First-principles data

- CH3OH* dissociation to CH3O* + H* on CO/Ru(0001) with 5.9 CO species/nm², supercell area of 1.02 nm²: r2SCAN+rVV10//rev-vdW-DF2 (remark: not checked against measurements) reaction energy (each species adsorbed separately) -0.53 eV
- rhombohedral barium titanate, P interstitial (P_i), chemical potentials referenced to the elemental phases: HSE06 hybrid DFT (remark: a lower state may be missing; an unsure finite-size correction; not checked against measurements) formation energy with Fermi level at valence band top (charge +5) -9.00 eV
- cubic cobalt disilicide in Fm-3m, Ar bound to the Co vacancy, Ar with 8 Si in its coordination shell, energy to create the vacancy included, uptake from Ar gas, Co removed to a pure Co reservoir: RPBE on rescaled r2SCAN geometries (remark: not checked against measurements) solution energy (without zero-point energy) 8.14 eV, solution energy (with zero-point energy from r2SCAN) 8.18 eV
- orthorhombic titanium disilicide in Fddd, freestanding (010) thin film (t = 1.24 nm), a < b < c setting, 18 layers of atoms, top and bottom cleaved 0.72 Å beyond the next Ti layer to expose Si, top covered with an ordered array of 4.9 F adatoms per nm²: PBEsol on rescaled r2SCAN geometries (remark: not checked against measurements) adsorption energy per F atom (against ½ F2, negative if bound, without zero-point energy) -4.22 eV
- amorphous ternary oxide containing indium and zinc in a mole ratio of 2 to 1, O atom (bonded to 3 In and 1 Zn at 2.06 to 2.37 Å), no defects, quench #6: r2SCAN meta-GGA (remark: such values missed their lab check; a learned potential made the glass) quadrupole coupling C_Q of ¹⁷O 2.45 MHz, field-gradient asymmetry η 0.52
- interfacial Y in the Mo(110)/Al2O3(0001) coincidence interface (alpha polymorph of Al2O3, Al-terminated), areal solute density 1/0.77 nm⁻², commensurate 11:4 surface cells, θ = 7.1°, ε(Al2O3) = 2.4%, -3.9%: DFT (PBEsol) (remark: not checked against measurements; an idealized interface, with no sites tried inside the Al2O3; the cell's two interfaces act on each other across the thin layer) segregation energy from a substitutional site in bulk Mo (negative if bound) (most stable site) -3.17 eV
- the aqueous equilibrium [Sr(SO4)(H2O)7] ⇌ [Sr(SO4)(OH)(H2O)5]⁻ + H2O + H⁺, ligand, in any protonation state: sulfate: r2SCAN-D4/SMD//B3LYP-D4 with no outer waters and a literature proton hydration energy (remark: the same calculation in ωB97M-V/SMD missed its lab check; the method's mean absolute error on like measurements is 4.0 log units) pKa at 25 °C 17.9
- a-InGaZnO (In:Ga:Zn = 1:4:1), O atom (bonded to 1 In and 2 Ga; 2.91 Å from the defect) at an O vacancy (charge 0; the missing O was bonded to 1 In, 2 Ga and 1 Zn; nearest metals Ga at 1.5 Å, Zn at 1.8 Å, In at 2.3 Å, Ga at 2.8 Å and Zn at 3.1 Å): r2SCAN meta-GGA (remark: not checked against measurements; a learned potential made the glass; with the core hole its sign may differ) initial-state O 1s binding-energy shift (relative to its element's mean in the defect-free film) 0.28 eV, initial-state O 1s binding-energy shift (relative to the same atom without the defect) 0.36 eV
- amorphous ternary oxide containing gallium and zinc in a mole ratio of 2 to 1, O atom (bonded to 3 Ga; 3.67 Å from the defect) at an O vacancy (charge +2; the missing O was bonded to 3 Ga; nearest metals Ga at 1.7 Å, Ga at 1.9 Å, Ga at 2.5 Å, Ga at 3.3 Å and Zn at 3.3 Å): LAK on r2SCAN geometries (remark: such values missed their lab check; a learned potential made the glass; includes a lasting rearrangement of the glass) quadrupole coupling C_Q of ¹⁷O 3.37 MHz
- rutile titanium dioxide, Ti-site Mo (Mo_Ti), charge 0, spin 1, about C2h symmetry, nucleus: Ti with 6 O at 1.93 to 1.98 Å, 3.58 Å from the atom with the most spin, mean of 2 alike: r2SCAN on HSE06 geometries (remark: not checked against measurements) quadrupole coupling eQVzz/h of ⁴⁷Ti -12.5 MHz
- amorphous Ga-Zn oxide (Ga:Zn = 5:1), Ga atom (bonded to 5 O; 3.65 Å from the defect) at an O vacancy holding one H (charge +1; as H on metal; the missing O was bonded to 3 Ga; nearest metals Ga at 1.9 Å, Ga at 2.0 Å, Ga at 2.1 Å, Ga at 3.0 Å and Ga at 3.5 Å): r2SCAN meta-GGA (remark: not checked against measurements; a learned potential made the glass; without the cell's charged background, about 0.2 eV higher per unit of positive charge; with the core hole its sign may differ) initial-state Ga 1s binding-energy shift (relative to its element's mean in the defect-free film) -0.55 eV, initial-state Ga 1s binding-energy shift (relative to the same atom without the defect) -0.42 eV
- wz-MgO with 8 Be in place of Mg in 16 formula units, fully optimized lattice, most stable atomic arrangement found: DFT (PBEsol) (remark: not checked against measurements; the rock-salt cell is probably only metastable; the rock-salt cell is far from its ideal form; the wurtzite cell's phonons weren't tested) energy relative to the rock-salt phase -132.2 meV per formula unit
- a-InGaZnO (In:Ga:Zn = 1:3:6), Zn atom (neighbours O at 1.99, 2.00 and 2.03 Å; H at 1.61 Å; nearest metal Zn at 2.89 Å; 1.61 Å from the defect) at an O vacancy holding one H (charge -1; as H on metal; the missing O was bonded to 2 Ga and 2 Zn; nearest metals Zn at 1.8 Å, Zn at 2.2 Å, Ga at 2.7 Å, Ga at 3.1 Å and Ga at 3.4 Å): HSE06 on r2SCAN geometries (remark: such values missed their lab check; a learned potential made the glass; it may ionize in a larger cell; metals trap two of the electrons, and in HSE06 such forms are almost never as stable as charge +1) quadrupole coupling C_Q of ⁶⁷Zn 33.7 MHz, field-gradient asymmetry η 0.49
- product complex of the gas-phase protolysis MnCp2 + HI → MnCpI + CpH, sextet: ωB97X-D3(BJ) H-C distance (bond that the reaction forms) 1.10 Å, H-C Mayer bond order (bond that the reaction forms) 0.91
- Ni-segregated Ru(0001)/TaN(0001) coincidence interface, with TaN in the WC prototype and N-terminated, areal solute density 1/1.01 nm⁻², commensurate 16:13 surface cells, θ = 13.9°, ε(TaN) = 2.2%, 2.2%: r2SCAN meta-GGA (remark: this method missed its lab check; an idealized interface, with no sites tried inside the TaN; the fracture surfaces are metastable) Rice-Wang change in the work of separation per solute atom (negative if embrittling) (solute on the TaN fracture surface) 0.23 eV, change in the work of separation per area (solute on the TaN fracture surface) 0.04 J/m²
- the reaction Rh(MeCp)(chd)* → Rh(MeCp)* + chd* on Rh(211) precovered with 7.9 NH per nm², 1.78 nm² cell, chd: 1,3-cyclohexadiene: RPBE//rev-vdW-DF2 (remark: DFT didn't follow the whole path; it binds differently on the clean surface; the clean surface's value is doubtful) energy of the transition state less that on the clean surface, both relative to the gas 2.82 eV
- cubic diamond (carbon), Cd at a substitutional site (Cd_C), charge 0, spin 1, about C3v symmetry, nucleus: C with 4 C at 1.50 to 1.57 Å, 1.5 Å from the atom with the most spin, mean of 6 alike: r2SCAN on HSE06 geometries net spin on the atom (in its Voronoi cell) 0.006 electrons
- gaseous MgCp, name: (cyclopentadienyl)magnesium: binary-encounter-Bethe (BEB) theory on Hartree-Fock orbitals with an ωB97M-V threshold (remark: this method missed its lab check) peak total electron-impact ionization cross section 14.1 Å²
- gallium antimonide, Be–Te defect pair (Be_Ga–Te_Sb), lowest-energy configuration for each charge state: DD-r2SCAN (remark: not checked against measurements) relaxation volume (charge 0) -11.3 Å³, slope of the formation energy with tensile biaxial strain in the (001) plane (charge 0) 45 meV/%, slope of the formation energy with tensile strain under uniaxial stress along [110] (charge 0) 22 meV/%
- C on Si's site near the interface of SiO2 on the polar faces of 4H-SiC, 2.3 Å into the amorphous SiO2 from interface 2, the C face, (000-1), of 4H-SiC against SiO2, at a site bonded to 4 O, Fermi level at the VBM of 4H-SiC, against graphite and Si: r2SCAN meta-GGA (remark: one site in one model; includes a wider rearrangement of the stack; involves a charge that breaks a bond of the interface's own; not converged with the cell's size; not checked against measurements) formation energy (charge -1) 9.85 eV, formation energy (charge -2) 11.98 eV
- the aqueous cleavage of the Si-O bond of Si(OH)3-OC(O)CH3 (a cluster model of deposited SiO2) by HF with H3O⁺, 3 further explicit waters, etchant at 1 mol/L, its parts already together, associative path: ωB97M-V/SMD//B3LYP-D4 (remark: this method missed its lab check) gas-phase electronic part of the Gibbs energy barrier at 25 °C -52.3 kJ/mol, continuum solvation part of the Gibbs energy barrier at 25 °C 28.0 kJ/mol, zero-point part of the Gibbs energy barrier at 25 °C 15.0 kJ/mol, thermal enthalpy part of the Gibbs energy barrier at 25 °C -2.5 kJ/mol, entropic (-TΔS) part of the Gibbs energy barrier at 25 °C 59.4 kJ/mol
- Si(OSiH3)2(OH)-OH + H2O in water, first intermediate of Si-O bond hydrolysis (cluster model of SiO2), 3 further explicit waters, in pure water, associative path; at this point: adduct: ωB97M-V/SMD//B3LYP-D4 Si-O Wiberg bond order (bond to the leaving group) 0.68, intrinsic atomic orbital charge on the central Si 1.87 e, intrinsic atomic orbital charge on the leaving O -0.88 e
- the aqueous oxidation of the Si-H bond of Si(SiH3)2(OH)-H (a cluster model of silicon) by H2SO5, 3 further explicit waters, etchant at 1 mol/L, its parts already together, multistep oxidation: LC-ωPBE-D3(BJ)/SMD//B3LYP-D4 (remark: this method missed its lab check; the change with temperature is unreliable) log10 of the Eyring rate per bond in s⁻¹ (80 °C, 1 mol/L of preassociated etchant) -8.2, log10 of the Eyring rate per bond in s⁻¹ (130 °C, 1 mol/L of preassociated etchant) -6.7
- intact Si–O bond near the interface between HfO2 and Si(001), 0.1 Å into the Si from interface 2, the lower (001) face of Si against HfO2, total charge 0, reaction: Si-O + H2 → Si-H + H-O: r2SCAN+rVV10 (remark: one path at one site in one model; not checked against measurements) energy of the initial state relative to the neutral site alone and H2 in the gas 0.13 eV, energy of the transition state relative to the neutral site alone and H2 in the gas 2.41 eV
- amorphous InGaZnO4 of low density (5.24 g/cm³), hydroxyl's O at interstitial H (charge +1): r2SCAN with a full core hole (remark: such values missed their lab check; a learned potential made the glass; some sites aren't minima in HSE06; some sites include a lasting rearrangement of the glass) centroid of the O K-edge absorption (over 528 to 548 eV, with 1 eV broadening, calibrated to ZnO's measured peak, lowest of 36 sites) 538.92 eV, centroid of the O K-edge absorption (over 528 to 548 eV, with 1 eV broadening, calibrated to ZnO's measured peak, highest of 36 sites) 539.78 eV, scatter (1σ) of the centroid of the O K-edge absorption (over 36 sites) 0.23 eV, centroid of the O K-edge absorption (over 528 to 548 eV, with 1 eV broadening, calibrated to ZnO's measured peak, mean over the 5 sites where it's bonded to 1 Ga and 1 Zn) 539.34 eV, centroid of the O K-edge absorption (over 528 to 548 eV, with 1 eV broadening, calibrated to ZnO's measured peak, mean over the 4 sites where it's bonded to 2 In) 539.22 eV, centroid of the O K-edge absorption (over 528 to 548 eV, with 1 eV broadening, calibrated to ZnO's measured peak, mean over the 6 sites where it's bonded to 2 In and 1 Zn) 539.07 eV
- Cl/NH-terminated β-Si3N4(0001) (6.0 Cl/nm², 6.0 NH/nm²), etch step (*N)2(*NH)SiCl + H2O(g) → (*N)2SiCl(OH)···*NH2 (H2O adding across the Si-N back bond (to *NH)), cell area 1.50 nm²: HSE06-D3(BJ)//r2SCAN+rVV10 (remark: r2SCAN+rVV10 missed its lab check on barriers; other bonds change too; the product isn't quite the equation's) reverse barrier 1.54 eV
- organosilicate glass (SiCOH) with CH3/Si = 1/3 (Si30C10O55H30 model), reaction Si-O + CH3OH → Si-OCH3 + H-O of one molecule with one Si-O bond, in the reactant complex for cleavage of one typical Si–O bond (length 1.62 Å, Si–O–Si angle 136°, Si center bound to 4 O, departing O to 2 Si): r2SCAN+rVV10 (remark: the glass is a bond-switching model) Bader charge of the attacked Si 3.27 e, Bader charge of the leaving O -1.63 e, Bader charge of the molecule's O -1.18 e, Bader charge of the transferred H 0.62 e
- gallium arsenide, Si–vacancy defect pair (Si_Ga–Vac_As), charge +1, spin 1/2, about Cs symmetry, nucleus: Ga with 4 As at 2.44 to 2.49 Å, 4.04 Å from the atom with the most spin, mean of 2 alike: DD-PBE0 on HSE06 geometries (remark: this charge is never the stable one) net spin on the atom (in its Voronoi cell) 0.027 electrons
- free-standing 6-cation-layer (0001) slab of hexagonal P-3m1 La2O3, (hkl) relative to a 3.9 Å × 3.9 Å × 6.1 Å cell, 2 × 2 in-plane supercell, adsorbate-free, 2 Sr on La sites with 1 V_O per 53 Å² cell, dopants in the first cation layer: one-shot HSE06 on r2SCAN+rVV10 orbitals and geometries (remark: not checked against measurements) solution energy (taking up rock-salt SrO and giving off hexagonal La2O3) 0.468 eV per Sr
- the aqueous cleavage of the Si-H bond of Si(SiH3)2(OH)-H (a cluster model of silicon) by water (helped by H3PO4), 3 further explicit waters, etchant at 1 mol/L, associative path: ωB97M-V/C-PCM//B3LYP-D4 (remark: this method missed its lab check; in ωB97M-V/SMD it lies below a neighboring minimum, so is no barrier from that side) Gibbs energy of the second transition state relative to the separated reactants (H transfer, 25 °C) 109.4 kJ/mol
- OH adsorbed on Mo(110) precovered with 2.9 (CH3)3CN per nm², 1.75 nm² cell: rev-vdW-DF2 (remark: this method missed its lab check on clean surfaces; the clean surface's cell may differ in width) change in adsorption energy from the clean surface (positive if weaker) 0.09 eV
- 2L GaS in the parallel AbbA BccB structure, P = 8 GPa along the layer normal, ABC notation starting at the bottom, uppercase for anion sites: r2SCAN+rVV10 (remark: not checked against measurements) computed band gap 1.89 eV